Simulation summary

bare (001) surface of C54-TiSi2, surface Ti atom (bonded to 8 Si, and to Cl of the adsorbate; 0.1 Å above the adsorbate-free surface's top heavy atom) beside intact adsorbed HfCl4, adsorbed at a surface density of 0.64 × 10¹⁴ per cm²
functional: r²SCAN ΔSCF on r²SCAN+rVV10 geometries
remark: its lab check passed, but had no case like this; the thin slab distorts; the surface is metastable, as it has a lower form; partly dissociated, with a bond stretched by over 18%
core-level Ti 2p3/2 binding-energy shift (relative to the substrate's own line): 0.76 eV
initial-state part of the Ti 2p3/2 shift (relative to the substrate's own line): 1.20 eV
final-state (screening) part of the Ti 2p3/2 shift (relative to the substrate's own line): -0.44 eV

clean monoclinic HfO2(-111) surface, Ti atom (bonded to 4 Cl, and to O of the surface) of intact adsorbed TiCl4, adsorbed at a surface density of 0.76 × 10¹⁴ per cm²
functional: HSE06 ΔSCF on r²SCAN+rVV10 geometries
remark: not checked against measurements; less sure, as electrons probably drifted into a level that the hole pulls down; less sure for a transition metal in a compound
core-level Ti 2p3/2 binding-energy shift (relative to Ti bonded to 4 Cl in gaseous TiCl4): -1.37 eV

pristine TiN (100) facet, surface Ti atom (bonded to 5 N, and to C of the adsorbate; 0.1 Å below the adsorbate-free surface's top heavy atom) beside intact adsorbed AlMe2Cl, adsorbed at a surface density of 0.86 × 10¹⁴ per cm²
functional: PBEsol ΔSCF on r²SCAN+rVV10 geometries
remark: its lab check passed, but had no case like this
core-level Ti 2p3/2 binding-energy shift (relative to the substrate's own line): 0.04 eV

hydroxylated anatase TiO2(001), with 4.7 terminal OH per nm², surface Ti atom (bonded to 4 O, and to O of the adsorbate; 1.5 Å below the adsorbate-free surface's top heavy atom) beside the adsorbed product of the step OH* + CF3COOH → O2CCF3* + H2O, coverage 0.78 per nm²
functional: HSE06 ΔSCF on r²SCAN+rVV10 geometries
remark: its lab check passed, but had no case like this; the real surface's full reconstruction is left out; the product may have lower forms; less sure for a transition metal in a compound
core-level Ti 2p3/2 binding-energy shift (relative to the substrate's own line): -0.11 eV

amorphous Al2O3 surface with OH at an areal density of 7.2 nm⁻², Ti atom (bonded to 4 I, and to 2 O of the surface) of intact adsorbed TiI4, adsorbed at a surface density of 0.90 × 10¹⁴ per cm²
functional: r²SCAN ΔSCF on r²SCAN+rVV10 geometries
remark: not checked against measurements; one small patch, and a learned potential made the glass; the surface is metastable, as it has a lower form; partly dissociated, with a bond stretched by over 18%; a bond of the surface opens; less sure for a transition metal in a compound
core-level Ti 2p3/2 binding-energy shift (relative to Ti bonded to 4 I in gaseous titanium tetraiodide): -1.10 eV
initial-state part of the Ti 2p3/2 shift (relative to Ti bonded to 4 I in gaseous titanium tetraiodide): -0.23 eV
final-state (screening) part of the Ti 2p3/2 shift (relative to Ti bonded to 4 I in gaseous titanium tetraiodide): -0.87 eV

0.25 ML O(hcp)/Ru(0001)-(2×2), Ti atom (in Cl3Ti; bonded to 3 Cl, and to 2 O and Ru of the surface) of reacted TiCl4 (split into Cl3Ti (on O and Ru) and Cl (on Ru)), adsorbed at a surface density of 0.99 × 10¹⁴ per cm²
functional: r²SCAN ΔSCF on r²SCAN+rVV10 geometries
remark: not checked against measurements; other products may be lower; less sure for a transition metal in a compound
core-level Ti 2p3/2 binding-energy shift (relative to Ti bonded to 4 Cl in gaseous TiCl4, after adding the adsorbate-free surface's work function): -4.14 eV
initial-state part of the Ti 2p3/2 shift (relative to Ti bonded to 4 Cl in gaseous TiCl4, after adding the adsorbate-free surface's work function): -0.56 eV
final-state (screening) part of the Ti 2p3/2 shift (relative to Ti bonded to 4 Cl in gaseous TiCl4, after adding the adsorbate-free surface's work function): -3.58 eV

bare RuAl(110), Ti atom (in I3Ti; bonded to 3 I, and to 2 Ru and 2 Al of the surface) of reacted TiI4 (split into I3Ti (on Al and Ru) and I (on Al and Ru)), coverage 1.00 per nm²
functional: r²SCAN ΔSCF on r²SCAN+rVV10 geometries
remark: not checked against measurements; other products may be lower; less sure for a transition metal in a compound
core-level Ti 2p3/2 binding-energy shift (relative to Ti bonded to 4 I in gaseous titanium tetraiodide, after adding the adsorbate-free surface's work function): -3.86 eV
initial-state part of the Ti 2p3/2 shift (relative to Ti bonded to 4 I in gaseous titanium tetraiodide, after adding the adsorbate-free surface's work function): -1.29 eV
final-state (screening) part of the Ti 2p3/2 shift (relative to Ti bonded to 4 I in gaseous titanium tetraiodide, after adding the adsorbate-free surface's work function): -2.57 eV

bare Mo(110) surface, Ti atom (in Cl3Ti; bonded to 3 Cl, and to 3 Mo of the surface) of the adsorbed product of the step TiCl4 → TiCl3* + Cl*, adsorbed at a surface density of 0.89 × 10¹⁴ per cm²
functional: r²SCAN ΔSCF on r²SCAN+rVV10 geometries
remark: not checked against measurements; the product may have lower forms; less sure for a transition metal in a compound
core-level Ti 2p3/2 binding-energy shift (relative to Ti bonded to 4 Cl in gaseous TiCl4, after adding the adsorbate-free surface's work function): -6.23 eV
initial-state part of the Ti 2p3/2 shift (relative to Ti bonded to 4 Cl in gaseous TiCl4, after adding the adsorbate-free surface's work function): -2.44 eV
final-state (screening) part of the Ti 2p3/2 shift (relative to Ti bonded to 4 Cl in gaseous TiCl4, after adding the adsorbate-free surface's work function): -3.79 eV

bare W(110), Ti atom (in C8H23N4Ti; bonded to H and 4 N) of reacted Ti(NMe2)4 (split into C8H23N4Ti (on W) and H (on W)), coverage 0.88 per nm²
functional: r²SCAN ΔSCF on r²SCAN+rVV10 geometries
remark: not checked against measurements; other products may be lower; less sure for a transition metal in a compound
core-level Ti 2p3/2 binding-energy shift (relative to Ti bonded to 4 N in gaseous Ti(NMe2)4, after adding the adsorbate-free surface's work function): -0.76 eV
initial-state part of the Ti 2p3/2 shift (relative to Ti bonded to 4 N in gaseous Ti(NMe2)4, after adding the adsorbate-free surface's work function): 2.34 eV
final-state (screening) part of the Ti 2p3/2 shift (relative to Ti bonded to 4 N in gaseous Ti(NMe2)4, after adding the adsorbate-free surface's work function): -3.10 eV

bare Ir(111), Ti atom (bonded to 4 F, and to Ir of the surface) of intact adsorbed TiF4, coverage 0.98 per nm²
functional: r²SCAN ΔSCF on r²SCAN+rVV10 geometries
remark: not checked against measurements; less sure for a transition metal in a compound
core-level Ti 2p3/2 binding-energy shift (relative to Ti bonded to 4 F in gaseous TiF4, after adding the adsorbate-free surface's work function): -5.71 eV
initial-state part of the Ti 2p3/2 shift (relative to Ti bonded to 4 F in gaseous TiF4, after adding the adsorbate-free surface's work function): -1.11 eV
final-state (screening) part of the Ti 2p3/2 shift (relative to Ti bonded to 4 F in gaseous TiF4, after adding the adsorbate-free surface's work function): -4.60 eV

pristine TiC (100) facet, surface Ti atom (bonded to 5 C; 0.1 Å below the surface's top heavy atom; one of 13 alike)
functional: RPBE ΔSCF on r²SCAN+rVV10 geometries
remark: its lab check passed, but had no case like this
core-level Ti 2p3/2 binding-energy shift (relative to the substrate's own line): -0.18 eV

pristine NiAl (110) facet, Ti atom (bonded to 4 N, and to 2 Ni of the surface) of intact adsorbed Ti(NMe2)4, adsorbed at a surface density of 1.08 × 10¹⁴ per cm²
functional: PBEsol ΔSCF on r²SCAN+rVV10 geometries
remark: not checked against measurements; less sure for a transition metal in a compound
core-level Ti 2p3/2 binding-energy shift (relative to Ti bonded to 4 N in gaseous Ti(NMe2)4, after adding the adsorbate-free surface's work function): -0.29 eV

Si3N4(0001) (β phase, NH2: 6.0 nm⁻², NH: 6.0 nm⁻²), Ti atom (bonded to 4 Br, and to N of the surface) of intact adsorbed TiBr4, adsorbed at a surface density of 0.67 × 10¹⁴ per cm²
functional: PBEsol ΔSCF on r²SCAN+rVV10 geometries
remark: not checked against measurements; less sure, as electrons probably drifted into a level that the hole pulls down; less sure for a transition metal in a compound
core-level Ti 2p3/2 binding-energy shift (relative to Ti bonded to 4 Br in gaseous TiBr4): -2.95 eV

p(2×2) asymmetric-dimer reconstruction of clean Si(100), Ti atom (bonded to 4 O, and to 2 Si of the surface) of intact adsorbed Ti(OMe)4, adsorbed at a surface density of 0.85 × 10¹⁴ per cm²
functional: HSE06 ΔSCF on r²SCAN+rVV10 geometries
remark: not checked against measurements; less sure, as electrons probably drifted into a level that the hole pulls down; less sure for a transition metal in a compound
core-level Ti 2p3/2 binding-energy shift (relative to Ti bonded to 4 O in gaseous Ti(OMe)4): -0.95 eV

α-cristobalite SiO2(101) with 4.9 single silanols per nm², Ti atom (in C3H11HfO6Ti; bonded to 4 O) of the adsorbed product of the step Hf-O-H* + Ti(OMe)4 → Hf-O-Ti(OMe)3* + MeOH (earlier: HfCl4 binds at O-H and loses Cl as HCl, then H2O replaces the grafted group's Cl with OH, releasing HCl (three times)), coverage 0.61 per nm²
functional: PBEsol ΔSCF on r²SCAN+rVV10 geometries
remark: not checked against measurements; the product may have lower forms; less sure for a transition metal in a compound
core-level Ti 2p3/2 binding-energy shift (relative to Ti bonded to 4 O in gaseous Ti(OMe)4): 0.68 eV